Calculated properties

| crystal | symmetry | system | functional | remark | result |
|---|---|---|---|---|---|
| amorphous Si3N4 slab terminated by F (4.3 per nm²) and NH (4.3 per nm²) | - | reaction BuSH → SBu* + H* (by S-H scission, opening one of the surface's Si-N bonds; BuSH = butanethiol), supercell area 1.16 nm², p_gas = 10 Pa | transition-state theory on HSE06-D3(BJ)//r2SCAN+rVV10 | r2SCAN+rVV10 missed its lab check on sticking probabilities; its edge-sharing tetrahedra may be unusually reactive; one patch of a glass that a learned potential made; the slab has a lower form | Arrhenius activation energy of the reaction from the adsorbed state at 250 °C 0.94 eV; log10 of the first-order rate constant for reaction of the adsorbed species, in s⁻¹, at 250 °C 2.7; log10(k_rev/s⁻¹) at 250 °C 4.9; log₁₀ of the forward reaction rate per surface site (s⁻¹) at 250 °C, back reaction ignored -3.1 |
| amorphous In-Ga-Zn-O (In:Ga:Zn = 5:1:3) | - | O atom (bonded to 1 In, 1 Ga and 2 Zn; 3.09 Å from the defect) at an O vacancy (charge +2; the missing O was bonded to 2 In and 2 Zn; nearest metals In at 2.4 Å, Zn at 2.5 Å, Zn at 2.5 Å, In at 2.7 Å and Zn at 3.0 Å) | r²SCAN | such values missed their lab check; a learned potential made the glass | ¹⁷O C_Q 2.62 MHz; EFG asymmetry parameter η 0.75 |
| non-crystalline Al2O3 carrying 7.2 fluorine atoms per nm² of surface | - | surface Al atom (bonded to 2 F and 2 O; 1.0 Å below the surface's top heavy atom) | r2SCAN ΔSCF on r2SCAN+rVV10 geometries | its lab check passed, but had no case like this; one small patch, and a learned potential made the glass; the surface is metastable, as it has a lower form | ΔBE(Al 2p3/2) vs. the substrate peak 0.00 eV; initial-state term of ΔE_B(Al 2p3/2) relative to the substrate line -0.64 eV; final-state (screening) contribution to the Al 2p3/2 binding energy shift from the substrate line 0.64 eV |
| hydrolytic cleavage of the Si–N bond of SiF2-NH in the cyclic silicon nitride cluster SiF2NH(SiH2NH)2 by aqueous acid (H3O⁺) | - | microsolvated by 3 extra waters, 1 mol/L etchant, associative route | ωB97M-V/SMD//B3LYP-D4 | this method missed its lab check | E_elec(RC) rel. to isolated reactants -29.2 kJ/mol; electronic energy of TS1 (Si–O bond formation) relative to the isolated reactants -16.8 kJ/mol; ΔE_elec of the first intermediate (adduct) vs. separated reactants -32.8 kJ/mol; second-step (H transfer) transition-state electronic energy relative to the reactants at infinite separation -28.9 kJ/mol; relative electronic energy of the second intermediate (adduct, separated reactants set to zero) -45.9 kJ/mol; electronic energy change from the separate reactants to transition state 3 (2 hydrogen transfers) -18.6 kJ/mol |
| ligand exchange between ScCl3 and SiH3N(CH3)2 to give Sc(N(CH3)2)Cl2 and SiH3Cl in the gas phase | - | - | r2SCAN-D4//ωB97X-D3(BJ) | not checked against measurements | ΔH_rxn at 298 K 35.9 kJ/mol |
| HfZrO4 | Pc | vacancy of O, on the O site with 2 Hf + 1 Zr neighbours at a mean 2.11 Å, net spin 0 μB at charge +2 and 1 μB at charge +1 | DD-r2SCAN | such values missed their lab check | FWHM at 0 K of the luminescence from electron capture by a centre of charge +2 0.50 eV |
| TiAlN2 | I41/amd | Li migration by the interstitial mechanism, an ordered alloy | r²SCAN | - | Bader charge on Li in the most stable configuration 0.78 e; μ(Li) in the lowest-energy state 0.0 μ_B; relaxation volume in the lowest-energy state 8.8 Å3; minimum Li-N distance in the ground state 1.78 Å; minimum Li-Ti distance in the ground state 2.04 Å; minimum Li-Al distance in the ground state 2.06 Å |
| hydroxylated m-HfO2(-111) surface (OH coverage: 2.3 nm⁻² terminal, 2.3 nm⁻² bridging) | - | band of the bend of OH bonded to Hf (one mode per cell) at the reacting site before the step O-H* + ZnEt2 → O-ZnEt* + C2H6, 1.3 nm² per periodic cell | r2SCAN+rVV10 | - | relative contribution of the named vibration to the band 77 % |